Within OFR2, Ge2SnSSe2 (space group C2, No. 5) (C2 order with 56% unlike pairs) (remark: doubtful: it includes the strain energy of another functional's geometry) is found to have an E_form of -0.25 eV/atom.
MnCo2InN (space group P4/mmm) was studied in GGA-PBEsol (remark: doubtful), where its E_form equals -0.18 eV/atom.
Within SevenNet-0 (machine-learned potential), La2Sc2HfZrPt4 (space group C222) (remark: doubtful: it relaxed to a cell whose proportions differ from the given one's by over 8%) is found to have an E_form of -0.95 eV/atom.
Within r²SCAN, Sc2AgGa2 (space group P4/mbm) is found to have an E_form of -0.58 eV/atom.
Within TM, AgCu5 (space group P-3m1) (remark: doubtful: it includes the strain energy of another functional's geometry) is found to have an E_form of 0.09 eV/atom.
Within TM, Pb2Hg2STe3 (space group P3m1, No. 156) is found to have an E_form of -0.07 eV/atom.
Within r²SCAN+rVV10, L12 Ni3Ge (remark: doubtful: it includes the strain energy of another functional's geometry) is found to have an E_form of -0.26 eV/atom. Experiment gives it a formation enthalpy of -117 kJ/mol.
Pb6CdSTe6 (space group R3m, No. 160) was studied in PET-MAD-S 1.6 (machine-learned potential), where its E_form equals -0.53 eV/atom.
Within BEEF-vdW, GeGaBiSe (space group P3m1) is found to have an E_form of -0.19 eV/atom.
Within PET-OMAD-S (machine-learned potential), Mg2AgAlTe4 (space group I-42m, No. 121) is found to have an E_form of -0.55 eV/atom.
Within rVV10, TaNbSn2Se6Te2 (space group P3m1, No. 156) is found to have an E_form of -0.39 eV/atom.
Mg6Pd8ZnCd (space group Cmmm) was studied in DFT-LDA (remark: doubtful: it includes the strain energy of another functional's geometry), where its E_form equals -0.69 eV/atom.